DFT results

compound  symmetry  case  method  result  experimental value
CuGaSi₂P₄  I-4, #82  -  r²SCAN  magnetic moment 0.0 μ_B/atom  -
Cs₄AuI₃  P4/mmm, #123  -  HSE  theoretical band gap 3.5 eV  -
LiAlSi₂O₃N₂  P6₃/mmc, #194  -  r²SCAN  bulk modulus 169 GPa  -
Hg₂Al₂C  R-3m, #166  -  r²SCAN  magnetic moment 0.0 μ_B/atom  -
Ca4IrSn12  Im-3m  -  r²SCAN  shear modulus of elasticity 11 GPa; Young's modulus 32 GPa  -
In₈Ga₆AlMoF₃₂  P-1, #2  -  r²SCAN  density 4.65 g/cm³; energy above the convex hull of competing phases 41 meV per atom; cohesion energy 4.13 eV atom⁻¹  -
Mg₃Zn₃PdO₈  R-3m, #166  -  r²SCAN  density 5.48 g/cm³; energy above the convex hull of competing phases 47 meV per atom; cohesion energy 4.34 eV atom⁻¹  -
V₄CoNi₃Cu₄  P2/m, #10  -  r²SCAN  shear modulus of elasticity 73 GPa; Young's modulus 195 GPa  -
Ca₆Cd₂As₂S₅  R-3m, #166  -  r2SCAN+rVV10  magnetic moment 0.0 μ_B/atom  -
cubic BaCl₂  -  -  r2SCAN+rVV10  density 3.57 g/cm³; cohesion energy 4.63 eV atom⁻¹  BaCl2 (Pnma): density 3.9 g/cm³ (given as relative density), cohesive energy 305.5 kcal/mol, or 4.416 eV per atom
Ca₂Pd₆B  Fm-3m, #225  -  GGA-PBEsol  shear modulus of elasticity 53 GPa; Young's modulus 141 GPa  -
AlZr₃Ge₂Te₃  Pmmn, #59  -  r²SCAN  formation energy from the elements -0.8 eV atom⁻¹  -
Zr₃AlC₂ MAX phase  -  -  r²SCAN  magnetic moment 0.0 μ_B/atom  -
NaCuSe  P63/mmc  -  r²SCAN  shear modulus of elasticity 24 GPa; Young's modulus 61 GPa  -
TiTaPt₂  P4/mmm, #123  spin-paired calculation  r²SCAN  formation energy from the elements -0.8 eV atom⁻¹  -
B₃ON₂F  P2₁/c, #14  -  r2SCAN+rVV10  magnetic moment 0.0 μ_B/atom  -
Ba₂Sr₄C₉  C2/m, #12  -  r²SCAN  bulk modulus 60 GPa  -
V₇Mn₆Fe₂(110) surface  P2/m, #10  -  r²SCAN  surface energy σ 2.2 J/m^2  -
Ba₄Sb₂O  Cmcm, #63  -  SCAN  magnetic moment 0.0 μ_B/atom  -
Cs2ZnSnSe4  I-42m  -  r2SCAN+rVV10  formation energy from the elements -1.0 eV atom⁻¹  -
wurtzite BeTe(10-10) surface  -  -  HSE06, as a correction to r2SCAN  HSE06 ionization potential of the most stable surface 5.56 eV; EA (HSE06) 2.65 eV  -
Ba₂SrMgTa₂O₉  P6₃/mmc, #194  -  HSE  theoretical band gap 5.0 eV  -
Sc₅Zr₅N₄  P-3m1, #164  neutral v_N  GGA-PBEsol  change in net magnetic moment per vacancy 0.00 μB  -
spinel MgGa2O4  Fd-3m  -  a fit to the RPA's screening (on r2SCAN's bands)  inverse screening length μ 1.46 Å⁻¹  -